DFT results

formula	space group	case	functional	remark	result
alpha-quartz SiO2	P3221	defect pair of a vacancy on the oxygen sublattice and a boron substitutional on silicon, charge +1, atom: B with 3 O at 1.35 to 1.37 Å, part of the defect	PBEsol ΔSCF on r2SCAN geometries	such values missed their lab check, which had only other elements; an unsure alignment	core-level B 1s binding-energy shift (relative to B on Si's site at charge -1) 2.02 eV
am-InGaZnO4	-	O atom (neighbours Ga at 2.03 Å (which has 5 O), In at 2.04 Å (4 O), In at 2.22 Å (6 O); 2.34 Å from the defect) at an O vacancy (charge +2; the missing O was bonded to 2 In and 1 Ga; nearest metals In at 2.3 Å, In at 2.5 Å, Ga at 3.0 Å, In at 3.2 Å and Ga at 3.4 Å), broadening = 1 eV, energy calibrated to expt. ZnO peak	LAK with a full core hole on r2SCAN geometries	such values missed their lab check; a learned potential made the glass	peak energy of the O K-edge absorption (5th of 5 peaks) 542.7 eV